Ir(CH2CHCH2)2(CH2CCH2) adsorbate on IrSi(011) with Si termination, indexed with axes b < a < c was studied in rev-vdW-DF2, where its shortest bond from adsorbate Ir to surface Ir equals 2.73 Å, its shortest bond from adsorbate Ir to surface Si equals 2.85 Å, its shortest bond from adsorbate C to surface Si equals 1.92 Å, its shortest bond from adsorbate C to surface Ir equals 2.10 Å, its longest Ir-C bond length within the adsorbate equals 2.16 Å and its longest C-C bond length within the adsorbate equals 1.55 Å.

Within r2SCAN, substitutional N at the O site in a-InGaZnO with In:Ga:Zn = 2:1:3 (host O site with Ga/Zn/Zn/In neighbours originally at 1.86/1.99/2.07/2.24 Å, E_F at CB minimum, w.r.t. ½N2 and ½O2) (remark: a learned potential made the glass; not checked against measurements, and a related check on crystals missed; one site in one model) is found to have a formation energy (charge +1) of 5.62 eV and a formation energy (charge -1) of 3.54 eV.

Within transition-state theory on ωB97M(2)//PBE0-D3(BJ), the gas-phase reaction BH2(OiPr) → BH3 + Me2CO (remark: not checked against measurements; the saddle lies below the separated products) is found to have a log10 of the high-pressure rate constant in s⁻¹ (200 °C) of -6.9, a log10 of the high-pressure rate constant in s⁻¹ (300 °C) of -3.2 and a log10 of the high-pressure rate constant in s⁻¹ (400 °C) of -0.6.

Within HSE06-D3(BJ)//r2SCAN+rVV10, the etch step (*Si)SiF3 + H2O(g) → *SiH + SiF3(OH)(g) (H2O breaking the last Si-Si back bond; once the site has reacted with 2 HF) on (110)-oriented silicon in which every top surface atom carries one H atom (1.25 nm² surface cell) (remark: not checked against measurements; may include the relief of strain in an etched pit) is found to have a reaction energy (from the separated reactants to the separated products) of -2.07 eV, a reaction energy (from the separated reactants to the adsorbed products, before desorption) of -2.43 eV and a desorption energy of the gaseous product of 0.35 eV.

Within HSE06 ΔSCF on r2SCAN+rVV10 geometries, a surface Hf atom (bonded to 6 O, and to N of the adsorbate; 1.7 Å below the adsorbate-free surface's top heavy atom; one of 2 alike) beside intact adsorbed Hf(NEtMe)4 on hydroxyl-covered monoclinic HfO2(-111) with OH densities of 2.3 nm⁻² (terminal) and 2.3 nm⁻² (bridging) (surface coverage 0.76 nm⁻²) (remark: its lab check passed, but had no case like this; less sure for a transition metal in a compound) is found to have a core-level Hf 4f7/2 binding-energy shift (relative to the substrate's own line) of -0.03 eV.

gaseous N2H⁻ (in loosely held pieces, anion of: diazenyl radical) was studied in ωB97M-V//ωB97X-D3(BJ), where its ground-state spin multiplicity equals 1.

Within LAK on r2SCAN geometries, a Ga atom (bonded to 4 O; 3.93 Å from the defect) at an O vacancy (charge 0; the missing O was bonded to 1 In, 1 Ga and 1 Zn; nearest metals In at 1.1 Å, Zn at 1.8 Å, Ga at 2.9 Å, Zn at 3.1 Å and Zn at 3.3 Å) in amorphous In-Ga-Zn oxide (In:Ga:Zn = 1:1:4) (remark: such values missed their lab check; a learned potential made the glass) is found to have a quadrupole coupling C_Q of ⁷¹Ga of -15.0 MHz.

Within r2SCAN-D4//ωB97X-D3(BJ), the gas-phase reaction e + W(PH3) → W⁺ + PH3 + 2e (remark: not checked against measurements; a ground state's spin is unsure; the neutral has a lower form) is found to have a thermochemical threshold energy at 0 K of 8.48 eV.

Within binary-encounter-Bethe (BEB) theory on Hartree-Fock orbitals with an ωB97M-V threshold, gaseous SnMe(OMe) (name: methoxo(methyl)tin) (remark: not checked against measurements) is found to have a total electron-impact ionization cross section at 10 eV of 0.437 Å², a total electron-impact ionization cross section at 12 eV of 1.03 Å², a total electron-impact ionization cross section at 15 eV of 2.23 Å², a total electron-impact ionization cross section at 20 eV of 4.80 Å², a total electron-impact ionization cross section at 30 eV of 8.33 Å² and a total electron-impact ionization cross section at 50 eV of 11.0 Å².

gaseous Ru(CO)(PF3) (name: carbonyl(trifluorophosphine)ruthenium) was studied in ωB97M-V//ωB97X-D3(BJ) (remark: a ground state's spin is unsure), where its electronic energy of the triplet relative to the singlet equals 0.11 eV.

AlHI2 adsorbed on Cu(111) was studied in detailed balance with unit sticking on optB88-vdW//rev-vdW-DF2 (remark: the same calculation in rev-vdW-DF2 missed its lab check on binding energies), where its log10 of the desorption rate constant in s⁻¹ (200 °C) equals -5.6, its log10 of the desorption rate constant in s⁻¹ (300 °C) equals -1.7 and its log10 of the desorption rate constant in s⁻¹ (400 °C) equals 0.9.

Within HSE06, a Cr substitutional on Ga (Cr_Ga) in InGaZnO4 (P2/m) (Ga and Zn ordered in rows, charge 0, spin 3/2, about Cs symmetry, nucleus: Zn with 4 O at 1.98 to 2.01 Å, 3.35 Å from the atom with the most spin, mean of 2 alike) is found to have a quadrupole coupling eQVzz/h of ⁶⁷Zn of -5.89 MHz, a field-gradient asymmetry η of 0.43, a net spin on the atom (in its Voronoi cell) of 0.003 electrons, a net s spin on the atom (in its PAW sphere) of 0.002 electrons and a net p spin on the atom (in its PAW sphere) of 0.001 electrons.

Within PBE0-D3(BJ) on r2SCAN+rVV10 geometries, the reaction Si-C + HF → Si-F + H-C of one molecule with one Si-C bond in amorphous SiOC (9 at.% C, no H, modeled as Si42C10O64) (for cleavage of one typical Si–C bond of length 1.89 Å, Si center bound to 2 O and 2 C, departing C bound to 4 Si, angles at C of 82°, 112° and 120° to the bond) (remark: the glass is a bond-switching model) is found to have a calculated gap of the cell at Γ (before the molecule comes) of 6.84 eV, a calculated gap of the cell at Γ (with the molecule beside it, before it reacts) of 6.82 eV, a calculated gap of the cell at Γ (at the transition state) of 6.82 eV and a calculated gap of the cell at Γ (in the product) of 6.86 eV.

Within RPBE-D3//r2SCAN+rVV10, CF2 adsorbed on α-cristobalite SiO2(101) with 4.9 F per nm² (coverage 0.61 per nm², intact) (remark: not checked against measurements; at best metastable, as a reacted form is lower in r2SCAN+rVV10) is found to have an adsorption energy (negative if bound) of -0.14 eV.

Within HSE06, polar orthorhombic (Pca21) Hf0.25Zr0.75O2 with Ce on 6.25% of the cation sites (σ = 0, Zr23Hf7Ce2O64 SQS (one configuration), monodomain, direction 1 = longest axis, direction 3 = +P defined from the fluorite structure) (remark: not checked against measurements) is found to have a piezoelectric constant e33 of -1.45 C/m², a piezoelectric constant e31 of -1.96 C/m², a piezoelectric constant e32 of -1.74 C/m², a piezoelectric constant e15 of -0.29 C/m² and a piezoelectric constant e24 of 0.61 C/m².

The reaction Mo(C6H6)2 → C12H11Mo* + H* (by C-H scission) at a full inhibitor layer of acetic acid (bound by AcOH → C2H3O* + O* + ½ H2; 3.9 per nm²), less one molecule per cell, on bare (110) face of molybdenum (1.54 nm² supercell) was studied in r2SCAN+rVV10 (remark: not checked against measurements; a spectator ligand has slipped on or left its metal; a structure isn't fully relaxed; an unconfirmed saddle; the inhibitors move aside, over an unknown barrier), where its transition-state energy (relative to the separated reactants) equals -1.06 eV and its shift of the transition-state energy by the inhibitor (inhibited less uninhibited surface, each at its best site) equals 2.29 eV.

Within PBE0-D3(BJ), the gas-phase reaction WCl5(NMe2) → WCl4(NMe2) + Cl is found to have a bond dissociation enthalpy at 298 K of 221.6 kJ/mol and a reaction entropy at 298 K and 1 bar of 145 J/(mol K).

the gas-phase dissociative ionization e⁻ + Hf(CH2Ph)Cl3 → HfCl3 + CH2Ph⁺ + 2 e⁻ was studied in ωB97M-V//ωB97X-D3(BJ) (remark: not checked against measurements), where its thermochemical threshold energy at 0 K equals 10.22 eV.

Within r2SCAN+rVV10, a 180° ferroelectric domain wall lying in the (10-10) plane of wurtzite Al0.917La0.083N (zigzag IDB*, single disorder realization, 216 sites) is found to have a mean bond length of Al (inside a domain) of 1.907 Å, a mean bond length of La (inside a domain) of 2.305 Å, a mean bond length of Al (at the wall) of 1.901 Å and a mean bond length of La (at the wall) of 2.364 Å.

Within r2SCAN+rVV10, monoclinic (P21/c) Hf0.5Zr0.5O2 with Sr on 3.12% of the cation sites and compensating vacancies on 1.56% of the O sites (clamped to the polar phase's (111) plane at +3% biaxial strain, in its own lowest orientation, one quasi-random Zr16Hf15SrO63 cell) is found to have an effective coordination number of Sr of 5.8, a mean bond length of Sr of 2.419 Å, an effective coordination number of Hf of 6.6, a mean bond length of Hf of 2.127 Å, an effective coordination number of Zr of 6.6 and a mean bond length of Zr of 2.141 Å.

Within r2SCAN, interstitial-type H defect in an electrode/dielectric/electrode stack of Ru(0001) and amorphous HfO2 (interface 1, 7.5 Å from the electrode's outer plane, in the amorphous HfO2 film, 10.5×10¹³ /cm²) (remark: one site in one model; includes a wider rearrangement of the stack; only one void was searched; not checked against measurements) is found to have a formation energy at the electrode's Fermi level (against H2 molecules) of -0.73 eV.

The etch step *NbCl3 + *Cl → NbCl4(g) (the Nb is an adatom, and takes Cl from the terrace) on Nb(110) with a terrace Cl density of 4.9 per nm² (1.23 nm² surface cell) was studied in r2SCAN+rVV10 (remark: not checked against measurements), where its activation barrier equals 0.86 eV and its reverse barrier (from the adsorbed products) equals 0.49 eV.

Within r2SCAN+rVV10, the reaction O-H* + Ru(tmm)(CO)3 → O-Ru(CO)3(tmm·H)* (Ru(tmm)(CO)3 = tricarbonyl(trimethylenemethane)ruthenium) at a full inhibitor layer of bis(dimethylamino)dimethylsilane (bound by SiMe2(NMe2)2 + H* → SiC4H12N* + C2H7N; 1.4 per nm²) on Cu2O(100) with 5.6 bridging OH per nm² (a model of copper's native oxide) (1.43 nm² cell) (remark: not checked against measurements) is found to have a transition-state energy (relative to the separated reactants) of 0.65 eV, an activation barrier (from the adsorbed state) of 1.36 eV, a shift of the transition-state energy by the inhibitor (inhibited less uninhibited surface, each at its best site) of 0.46 eV and a reaction energy (from the separated reactants to the adsorbed products) of 0.10 eV.

Within HSE06, Ge on Ga's site next to interstitial F in wurtzite GaN (P63mc) (in its lowest form at each charge) (remark: the pair may not be bound; not checked against measurements) is found to have a change in formation energy at a hydrostatic volume change of -1.5% (charge +2, Fermi level at the valence band top) of 218 meV, a change in formation energy at a hydrostatic volume change of +1.5% (charge +2, Fermi level at the valence band top) of -211 meV, a change in formation energy at -2% biaxial strain in the (001) plane (charge +2, Fermi level at the valence band top) of 292 meV, a change in formation energy at +2% biaxial strain in the (001) plane (charge +2, Fermi level at the valence band top) of -33 meV, a change in formation energy at -1% strain under uniaxial stress along [100] in the most favourable orientation (charge +2, Fermi level at the valence band top) of 111 meV and a change in formation energy at +1% strain under uniaxial stress along [100] in the most favourable orientation (charge +2, Fermi level at the valence band top) of 9 meV.

missing N atom near the interface of a Si3N4 film on Si(111) (site in the amorphous Si3N4 film, 2.9 Å off interface 2, CN = 3 (Si)) was studied in TASK (remark: one site in one model; a metastable level in HSE06; the same calculation in HSE06 missed its lab check), where its transition level above valence band of Si (+1/0) equals 0.98 eV.

Within TASK, interstitial H near the SiO2/Si0.75Ge0.25(110) interface, with the Si0.75Ge0.25 strained to Si (0.6 Å into the Si0.75Ge0.25 from interface 2, bonded to 1 O at charge +1, bonded to 1 Si at charge -1) (remark: one site in one model; shallow levels aren't counted; its depth differs with its charge) is found to have a stable charge with the Fermi level at the VBM of Si0.75Ge0.25 of 1 e and a stable charge with the Fermi level at the CBM of Si0.75Ge0.25 of -1 e.

the gas-phase dissociative ionization e⁻ + SrMe2 → SrMe + CH3⁺ + 2 e⁻ was studied in r2SCAN-D4//ωB97X-D3(BJ) (remark: not checked against measurements), where its thermochemical threshold energy at 0 K equals 11.96 eV.

a two-atom system of uncharged Cr and Br in free space (head-on impact, CM-frame energies, lowest electronic state obtained) was studied in scalar-relativistic Hartree-Fock (remark: not checked against measurements), where its distance of closest approach (at 1000 eV) equals 0.556 Å and its distance of closest approach (at 3000 eV) equals 0.3874 Å.

the reaction Ni(EtCp)2* → Ni(EtCp)* + (EtCp)* on Si-terminated NiSi2(111) was studied in optB88-vdW//rev-vdW-DF2 (remark: this method puts whole depositions too far uphill), where its reaction energy (each species adsorbed separately) equals -1.85 eV.

Within r2SCAN, interstitial O in amorphous In-Ga-Zn-O with an In:Ga:Zn atomic ratio of 10:1:1 (site hosting a peroxo group at defect charge 0, one O having In and Ga neighbors at 2.12 and 2.15 Å respectively, its partner two In at 2.17 and 2.18 Å) (remark: a learned potential made the glass; not checked against measurements, and a related check on crystals missed; a single hole may be bound too weakly; one site in one model; a lower form of another sort isn't counted) is found to have an effective correlation energy U of -0.40 eV.

Within optB86b-vdW, a bilayer of H-MoSTe (S-Mo-Te from the bottom) on MoSe2 in AbA BaB stacking (sites lettered from the bottom, anions in capitals, strained to a common lattice) (remark: not checked against measurements; sensitive to the choice of valence shells) is found to have an interlayer spacing between the facing atomic planes of 3.093 Å.

Within RPBE//r2SCAN+rVV10, initially bare InP(110), after adsorbing 8.2 F per nm² (1.47 nm² cell) (remark: a rebuilt layer, which a real surface needn't reach; r2SCAN+rVV10 missed its lab check on level shifts) is found to have a shift of the vacuum level from the unmodified surface (against the potential deep in the slab) of 1.06 eV.